- Ru₄Sc₂WZr [R3̄m]: DFT (r2SCAN) calculated electronic band gap 0.00 eV
- ordered In₁.₇₅Ga₀.₂₅O₃ [R3̄]: hybrid DFT (HSE06) calculated electronic band gap 2.80 eV
- AlAuNi [P4/nmm]: r2SCAN+rVV10 calculated electronic band gap 0.00 eV
- InNaS₆Se₂Sn₃ [P3̄m1]: hybrid DFT (HSE06) calculated electronic band gap 1.99 eV
- InN₂Zr₃ [P6₃/mmc]: DFT (r2SCAN) calculated electronic band gap 0.00 eV
- Ba₃Cu₂InO₅ScTe₂ [C2/m]: hybrid DFT (HSE06) calculated electronic band gap 1.62 eV
- β-NaFeO2-type GeN₂Zn: hybrid DFT (HSE06) calculated electronic band gap 3.30 eV; vs lab value: band gap = 3.2 eV
- Cu₂PbS₄Si [P3₁21]: hybrid DFT (HSE06) calculated electronic band gap 2.34 eV; vs lab value: Cu2PbS4Si (α, trigonal): band gap = 1.69 eV
- Al₆GaSb₇ [P6₃]: hybrid DFT (HSE06) calculated electronic band gap 1.50 eV
- MgPt2O4(OH)2 [P63/m]: hybrid DFT (HSE06) calculated electronic band gap 3.50 eV
- AuCd₁₄O₄₈ScTi₁₄Zr₂ [R3]: hybrid DFT (HSE06) calculated electronic band gap 3.51 eV
- B₂O₆S [Ibam]: hybrid DFT (HSE06) calculated electronic band gap 8.81 eV
- O₇Pa₂Ra₂ [Imma]: hybrid DFT (HSE06) calculated electronic band gap 4.87 eV
- Al₂N₆W₃ [Cm]: hybrid DFT (HSE06) calculated electronic band gap 1.59 eV
- K₂PdSe₂ [C2/m]: r2SCAN+rVV10 calculated electronic band gap 0.96 eV
- Lu₂Ru [I4/mmm]: DFT (r2SCAN) calculated electronic band gap 0.00 eV
- CuSe [Pbca]: hybrid DFT (HSE06) calculated electronic band gap 0.87 eV
- As₃Ge₃K [C2/m]: hybrid DFT (HSE06) calculated electronic band gap 1.44 eV
- NSTa [P2₁3]: hybrid DFT (HSE06) calculated electronic band gap 2.51 eV
- AsGeSe [Pnna]: HSE06+D3 calculated electronic band gap 1.98 eV
- Gd5Rh11 [P3m1]: DFT (r2SCAN) calculated electronic band gap 0.00 eV
- CrGaO₄ [Cmcm]: hybrid DFT (HSE06) calculated electronic band gap 2.21 eV
- Al₂HgO₄ [Fd3̄m]: DFT (r2SCAN) calculated electronic band gap 1.86 eV
- alpha-Gd₂S₃: DFT (r2SCAN) calculated electronic band gap 0.93 eV; vs lab value: Gd2S3 (phase not stated): band gap = 2.55 eV
- KO₇Tl₃V₂ [P3]: hybrid DFT (HSE06) calculated electronic band gap 3.23 eV
- AuBaTe₃Y [Cmcm]: r2SCAN+rVV10 calculated electronic band gap 0.86 eV
- AlBe₄C₂N [P3m1]: hybrid DFT (HSE06) calculated electronic band gap 1.91 eV
- LaSe₃Y [Pnma]: hybrid DFT (HSE06) calculated electronic band gap 2.05 eV
- O₉Os₂Rb₂ [P1]: hybrid DFT (HSE06) calculated electronic band gap 2.78 eV
- Lu₁₆NO₅₅PZr₁₅ [Pm]: DFT (r2SCAN) calculated electronic band gap 3.96 eV
- Ag16Cd7PdGe8S32 [P1]: r2SCANh calculated electronic band gap 1.12 eV
- BeSi₄Te [P3m1]: hybrid DFT (HSE06) calculated electronic band gap 0.93 eV